Simulation summary

bare Ru(0001), reaction Hf(MeCp)2Me(OMe) → C14H19HfO* + H* (by C-H scission; Hf(MeCp)2Me(OMe) = methoxo(methyl)bis(methylcyclopentadienyl)hafnium), 1.01 nm² cell
functional: r2SCAN+rVV10
remark: not checked against measurements; other bonds change too
reaction energy from the separated reactants to the adsorbed products: -3.20 eV

methylated amorphous SiO2 with 2.8 Si-CH3/nm² and 1.4 OH/nm² (model of SiOCH), reaction O-H* + AlHMe2 → O-AlMe2* + H2 (AlHMe2 = hydridodimethylaluminium) at a full inhibitor layer of (dimethylamino)trimethylsilane (bound by SiMe3(NMe2) + H* → SiC3H9* + C2H7N; 0.7 per nm²), at a gas pressure of 10 Pa, in a 1.45 nm² simulation cell
functional: transition-state theory on HSE06-D3(BJ)//r2SCAN+rVV10
remark: not checked against measurements; one patch of a glass that a learned potential made; the slab may have a lower form; with estimated vibrations
Arrhenius activation energy of the reaction from the adsorbed state at 250 °C: 1.26 eV
log10 of the surface reaction rate constant relative to the adsorbed state, k in s⁻¹, T = 250 °C: 1.1
lg(k_rev/s⁻¹), T = 250 °C: -3.6
lg of the reactive collision probability at the surface at 250 °C: -9.8